Calculations on Ti GB diffusion, Σ13 (510)[001] symmetric tilt boundary in bcc Mo with RPBE (remark: the same calculation in r2SCAN missed its lab check) yield a migration barrier of the Ti_Mo–V_Mo complex in the [001] direction of 1.73 eV, a migration barrier of the Ti_Mo–V_Mo complex in the [1-50] direction of 3.04 eV, a Ti interstitial(cy) migration barrier along [001] of 1.33 eV and a Ti interstitial(cy) migration barrier along [1-50] of 3.82 eV.